Computed values

At the r2SCAN+rVV10 level, K$_{2}$PbZrTe$_{4}$ [P2/m, no. 10] shows an electrons per atom (filled shells, K 3p) of 6.0, a band centre from the valence band top (filled shells, K 3p) of -14.35 eV, an electrons per atom (filled shells, Pb 6s) of 1.9, a band centre from the valence band top (filled shells, Pb 6s) of -7.44 eV, an electrons per atom (filled shells, Pb 6p) of 1.8 and an electrons per atom (filled shells, Zr 4d) of 2.7.